{"compound": "SiO2(101) surface (α-cristobalite) bearing 4.9 OH/nm² as single silanols", "system": "reaction O-WF5* + BH3 → O-WHF4* + BH2F (ligand swap with a co-reactant; following O-H* + WF6 → O-WF5* + HF; the grafted W is bonded to one O of the surface), lateral cell area of 1.63 nm²", "method": "transition-state theory on r2SCAN+rVV10", "remark": "not checked against measurements; a higher saddle may lie on the way; a lower path may exist; the products lie above the transition state", "log10 of the rate constant of crossing the barrier in s⁻¹ (from the adsorbed state, 400 °C)": 5.9}